Calculated properties

amorphous SiO2 between TiN(001) electrodes with 1.7 more O per nm², added Al atom (bonded to 2 O at 1.79 to 1.82 Å and 1 Ti at 2.99 Å; 2.0 Å into the amorphous SiO2 from the electrode's outer plane) at Al on N's site (2.0 Å into the amorphous SiO2 from the electrode's outer plane) in a stack; PBEsol ΔSCF on r2SCAN geometries (remark: atoms' shifts narrowly missed their lab check; one small model of the interface; atoms move off their sites; the oxide's binding energies are probably too high); Al 2p core-electron binding energy (CEBE) from the Fermi level, with one-line calibration to experiment: 73.66 eV
P-4m2 InAlP2 doped with 3.4×10^20 cm^-3 C on P sites (1.56% substitution), ordered alloy, periodic array of neutral dopants, at the undoped r2SCAN lattice, site symmetry mm2; r2SCAN (remark: not checked against measurements); average C nearest-neighbor distance: 2.122 angstrom; shortest bond length around C: 2.006 angstrom; length of the longest bond between carbon and its nearest neighbours: 2.237 angstrom; deviation of the carbon position from the ideal site: 0.05 angstrom; mean undoped-host bond length at the substitution site: 2.463 angstrom
tetragonal GeO2, F_O-N_O, charge +1, spin 1/2, about C2v symmetry, nucleus: O with 3 Ge at 1.89 to 1.90 Å, 2.65 Å from the atom with the most spin, mean of 4 alike; DD-PBE0 on HSE06 geometries; a_iso(¹⁷O): -6.58 MHz; anisotropic ¹⁷O hyperfine coupling constant b (A∥ = a + 2b): -3.93 MHz; oxygen-17 quadrupole coupling constant (QCC): 7.90 MHz; site spin magnetisation (Voronoi-cell integration): 0.020 electrons
gaseous AlEt2Cl, name: chlorodiethylaluminium; binary-encounter-Bethe (BEB) theory on Hartree-Fock orbitals with an ωB97M-V threshold (remark: this method missed its lab check); peak value of the total electron ionisation cross-section Q_ion: 17.2 Å²
P-4m2 phase of InAlP2 in which cadmium substitutes for 12.5% of the aluminum atoms (1.4×10²¹ dopants per cm³), ordered alloy supercell, periodic charge-neutral doping, pristine r2SCAN lattice constants, SOC not included; TASK on r2SCAN geometries (remark: not checked against measurements); energy of the conduction-band valley at fractional position 0.21 along the Γ→Z line relative to the conduction-band minimum, undoped host: 0.108 eV; change on doping in the energy of the conduction valley at 0.21 of the way from Γ to Z relative to the band edge: -0.015 eV; Ec(R) − E_CBM in the undoped host: 0.102 eV; doping-induced change in the R conduction-valley energy relative to the CBM: -0.043 eV
β-Si3N4 (No. 176), Si_N-Ti_Si, charge +2, spin 3/2, on the N site with 3 Si at a mean 1.74 Å, about Cs symmetry, nucleus: Si with 4 N at 1.71 to 1.78 Å, 3.09 Å from the atom with the most spin, mean of 2 alike; DD-PBE0 on HSE06 geometries (remark: the ground state is unsure; the isotropic part lacks core polarization); ²⁹Si isotropic hyperfine coupling constant: -5.62 MHz; ²⁹Si anisotropic hyperfine parameter b (with A∥ = a + 2b): -0.39 MHz
Cl adsorbed on clean In0.5Ga0.5As(110), coverage 12.3 nm⁻², reaction HCl(g) → Cl(surface) + 1/2 H2(g), 1.46 nm² surface cell; HSE06//r2SCAN+rVV10 (remark: r2SCAN+rVV10 missed its lab check on metals; a rebuilt layer, which a real surface needn't reach; the alloy is an ordered stand-in); mean ΔE_rxn from zero up to this coverage: -0.46 eV
the reaction NH3* → NH2* + H* on Mo(110) precovered with 2.3 acac per nm², 1.75 nm² cell, acac: acetylacetonate; RPBE//rev-vdW-DF2 (remark: the layer has a lower arrangement that the search missed; the clean surface's cell may differ in width); ΔETS relative to the clean surface (gas-phase reference for both): 0.28 eV
a shorted capacitor of polar (Pca21) ZrO2 (001) between Mo(110) electrodes, 8 cation planes thick, bcc Mo strained to fit the film, abrupt single-domain model, polarization counted from cubic fluorite, with 1/2 O added for each outermost cation at its top interface; PBEsol with a finer k-mesh on r2SCAN+rVV10 geometries (remark: not checked against measurements); net energy change on reversing the polarization from down to up: -0.12 J m-2
cubic InP (No. 216), Fe_In, charge -1, spin 2, about D2d symmetry, nucleus: In with 4 P at 2.56 Å, 8.34 Å from the atom with the most spin, mean of 4 alike; HSE06 (remark: the isotropic part lacks core polarization); ¹¹⁵In HFC tensor principal value closest to zero: 2.12 MHz; intermediate-magnitude principal value of the ¹¹⁵In hyperfine tensor: 2.14 MHz; principal ¹¹⁵In hyperfine coupling constant of largest magnitude: 2.54 MHz
cubic CoSi2 (No. 225), Ar_i, Ar displaces one Co atom and takes its lattice site, in equilibrium with Ar at 1 bar, neglecting compound formation; r2SCAN (remark: not checked against measurements); log10 of the argon solubility (atoms per host atom) at 100 °C: -109.0; log10 of the argon solubility (atoms per host atom) at 400 °C: -63.2; log10 of the argon solubility (atoms per host atom) at 800 °C: -42.0
SiO2 on Si(110), Si atom (bonded to 2 O at 1.61 to 1.62 Å and 2 Si at 2.30 to 2.33 Å; bonded to the added O; 1.1 Å into the Si from the interface) at interstitial O (charge 0; 0.7 Å into the Si from the interface) in a stack; HSE06 (remark: one small model of the interface); Si IAO charge (ground state): 1.01 e
monoclinic HfO2 (No. 14), Sn_Hf-Ta_Hf, N↑ − N↓ equivalent to 1 μB at q = 0 and 0 μB at q = -1; DD-r2SCAN (remark: one charge is never the lowest (negative U); such values missed their lab check); vertical photoluminescence energy for electron capture at charge 0: 0.90 eV; vertical photoionisation energy for electron release from charge state -1: 3.17 eV
gaseous BH(AsH3), name: (arsine)hydridoboron; PBE0-D3(BJ)//ωB97X-D3(BJ) (remark: not checked against measurements; a ground state's spin is unsure; a species has a lower, rearranged form; the neutral has a lower form; this method's vertical and adiabatic electronic energies are in an impossible order, so at least one is poor); adiabatic EA (anion rearranges during geometry optimization): 3.66 eV
SiO2 on Si0.75Ge0.25(110) strained to Si, Si dangling bond (backed by three Si, a centre of the Pb family) near the interface, 0.9 Å into the Si0.75Ge0.25 from interface 1, total charge 0, reaction: Si• + NH3 → Si-NH2 + H; r2SCAN+rVV10 (remark: one path at one site in one model; the bonds that change differ from those named; the released atom ends up bonded, not free; the products have a lower arrangement; not checked against measurements); energy of the reaction-path end point relative to the neutral dangling bond and NH3 at infinite separation: 0.28 eV
amorphous Ga-Zn mixed oxide with a molar Ga-to-Zn ratio of 1:1, Zn atom (bonded to 3 O and 2 H; to 4 O without the defect; 1.76 Å from the defect) at an O vacancy holding two H (charge 0; as two H on metals; the missing O was bonded to 2 Ga and 1 Zn; nearest metals Ga at 1.8 Å, Zn at 2.0 Å, Zn at 3.0 Å, Zn at 3.1 Å and Ga at 3.2 Å); r2SCAN (remark: such values missed their lab check; a learned potential made the glass; includes a lasting rearrangement of the glass); ⁶⁷Zn quadrupole coupling C_Q (eQV_zz/h): 33.3 MHz; electric field gradient asymmetry parameter: 0.40
amorphous SiO2 with 4.1 OH per nm², band of the Si-O stretch of OH bonded to Si (the lower in wavenumber of 2 such; 2 modes per cell) at the reacting site after the step O-H* + SiMe3(OMe) → O-SiMe2(OMe)* + CH4, 1.5 nm² cell; PBEsol (remark: not checked against measurements; one small patch, and a learned potential made the glass; the product may have lower forms; rough, from few k-points); per-cell infrared absorption intensity summed over x and y in the surface plane: 620 km/mol
AlN(0001), with NH2 on three in four of the top Al atoms and NH3 on the rest, band of the wag of NH2 bonded to Al (mixed with the rock of NH2 bonded to Al; the 2nd highest in wavenumber of 4 such; 2 modes per cell), 1.0 nm² cell; r2SCAN+rVV10 (remark: not checked against measurements; the slab has an unscreened polarization field); integrated IR absorption intensity per cell, polarised along the surface normal: 0.1 km/mol
cubic TiN (No. 225), decohesion at a (100) layer of silicon atoms substituting for titanium, areal density of Si 2.79 per nm² (1 every 4 planar primitive cells), neutral cell, cut across a 2.12 Å interlayer gap, mixed Ti/N termination on each face; RPBE on rescaled r2SCAN geometries (remark: not checked against measurements); change in the work of rigid separation from the pure host value, per silicon atom: -0.07 eV; rigid-block cohesive strength estimated at the separation of maximum traction in r2SCAN: 27.8 GPa; relative change in cohesive strength vs. the pure crystal (estimated at the r2SCAN peak-stress separation): 3.4 %
polar o-HfO2 co-doped on the cation sublattice with Sc (3.12%) and V (3.12%), no applied stress, random alloy modelled by one Hf30ScVO64 SQS, single-domain, axis convention: 1 the longest axis, 3 parallel to P on the fluorite-referenced branch; r2SCAN (remark: not checked against measurements); elastic constant C11: 320 GPa; elastic constant C22: 395 GPa; elastic constant C33: 394 GPa; elastic constant C23: 126 GPa; elastic constant C13: 90 GPa; elastic constant C12: 120 GPa
six-coordinate site of α-AlF3(01-12), reaction AlCl3* → Al vacancy + AlCl3(g) at a top Al atom (originally bonded to 6 F), 1.92 nm² surface cell; ωB97M-V//r2SCAN+rVV10 (remark: not checked against measurements; a state may be metastable); E_des of the etch product: 3.79 eV
fluorinated α-Al2O3(0001), with 10.2 F per nm², reaction Al* + N2H4(g) → Al(N2H4)* at a top Al atom (originally bonded to 3 F and 3 O), in a rebuilt form of the surface, 1.37 nm² cell; r2SCAN+rVV10 (remark: not checked against measurements; the surface has many rebuilt forms, and lower ones may exist); reaction energy of the ligand's uptake: -2.72 eV
Co(CO)4* → Co(CO)3* + CO* on CH3CH(CH2)CH3-precovered (2.2 nm⁻²) Al/Co-terminated CoAl(110), surface cell area 0.91 nm²; rev-vdW-DF2; dTS(Co-C), breaking bond: 2.50 angstrom; ν_imag of the transition state (magnitude, slab frozen): 64 cm⁻¹; net atomic Bader charges summed over the adsorbate in the transition state: -1.36 e; ZPE difference between transition state and initial state: -0.01 eV
Pca2₁ HfO2 with 6.25% La on cation sites and compensating vacancies on 1.56% of O sites, dopants filling adjacent cation planes perpendicular to the b axis in turn, zero stress, Hf30La2O63 supercell, single domain, axis 1 ∥ long axis, axis 3 ∥ P (fluorite reference); HSE06 (remark: not checked against measurements); piezoelectric strain coefficient d33: -2.3 pm/V; piezoelectric strain coefficient d31: -6.1 pm/V; piezoelectric strain coefficient d32: -1.3 pm/V; piezoelectric strain coefficient d15: -6.8 pm/V; piezoelectric strain coefficient d24: 4.7 pm/V; effective thin-film piezoelectric constant d33,f, clamped in plane, along c: -4.12 pm/V
monoclinic ZrO2 (No. 14), Ni_Zr, net spin moment: 2 μB for charge +2, 1 μB for charge +1, metastable defect configuration for charge +2; HISS (remark: the same atoms are lower as another defect; a lower electronic state was found; such values missed their lab check); emission bandwidth at 0 K for electron capture by a center of charge +2: 0.59 eV
(0001) surface of ruthenium, initially bare, with 1.3 oxygen atoms added per square nanometer, recoil ejection of RuO from the surface, recoil of 10.3 eV along the outward normal given to the entire RuO group with the ligands it shares with neighbours, 9 Ru–Ru and 2 O–Ru surface bonds, Ru 1.09 Å beneath the top atom, cell area 0.76 nm², 0 K, one trajectory; r2SCAN molecular dynamics; ΔPE at 167.72 fs: 8.63 eV
pristine (110) facet of rutile-type TiO2, Ti atom (in Cl3Ti; bonded to 3 Cl, and to 3 O of the surface) of the adsorbed product of the step TiCl4 → TiCl3* + Cl*, surface coverage 0.87 nm⁻²; HSE06 ΔSCF on r2SCAN+rVV10 geometries (remark: its lab check passed, but had no case like this; its calibration, in a metal, may not carry over; the product may have lower forms; less sure for a transition metal in a compound); BE(Ti 2p3/2) relative to E_vac of the surface prior to adsorption (single-line experimental calibration): 463.78 eV
elementary step SiH2I2* → SiHI2* + H* on RuSi(110) (CsCl structure, Ru/Si termination) precovered with 12.3 O nm⁻², surface cell area 0.97 nm²; harmonic transition-state theory on r2SCAN+rVV10//rev-vdW-DF2 (remark: the same calculation in rev-vdW-DF2 missed its lab check on clean surfaces' barriers; the layer has a lower arrangement that the search missed; the surface itself rearranges; counts from the reactant's rearranged layer; the search may have missed a lower arrangement of the layer; may include a further rebuilding of the surface); decadic logarithm of the reactive sticking coefficient at 300 °C in the absence of blocking by the layer: -7.9
amorphous 2:1:3 indium-gallium-zinc oxide, Zn atom (bonded to 4 O; 2.95 Å from the defect) at an O vacancy holding two H (charge +2; as one H on metal and a hydroxyl; the missing O was bonded to 3 In and 1 Zn; nearest metals In at 2.1 Å, In at 2.1 Å, Zn at 2.5 Å, In at 2.6 Å and Zn at 3.2 Å); LAK on r2SCAN geometries (remark: such values missed their lab check; a learned potential made the glass); ⁶⁷Zn quadrupole coupling C_Q (eQV_zz/h): 39.9 MHz
HfO2-on-SiO2 dielectric stack on the (110) surface of silicon, O atom (bonded to 1 Si at 1.63 Å and 1 Hf at 1.91 Å with an angle of 163°; 5.1 Å from the defect's centre; at the SiO2/HfO2 interface nearest the channel's lower face) at interstitial H (charge -1; 0.6 Å into the amorphous SiO2 from the SiO2/HfO2 interface nearest the channel's lower face) in a stack; HSE06 (remark: one small model of the interface); O IAO charge (ground state): -0.80 e
amorphous InGaZnO4 with a low mass density of 5.53 g cm⁻³, O atom (neighbours Zn at 1.89 Å (which has 4 O), In at 2.06 Å (6 O), In at 2.11 Å (6 O)), quenched, defect-free, sample ID 8, 1 eV broadening applied, energy calibrant: measured ZnO peak; LAK with a full core hole on r2SCAN geometries (remark: not checked against measurements; a learned potential made the glass); oxygen K-edge photoabsorption cross section at peak 1 of 2: 1.06 Mb; peak absorption cross section at the oxygen K edge (2nd peak out of 2): 0.78 Mb
gaseous RuH2Cl, name: chlorodihydridoruthenium; binary-encounter-Bethe (BEB) theory on G0W0 levels//ωB97X-D3(BJ) (remark: not checked against measurements; a species has a lower, rearranged form); peak value of the total electron ionisation cross-section Q_ion: 11.2 Å²; incident electron energy at maximum ionization cross section: 68 eV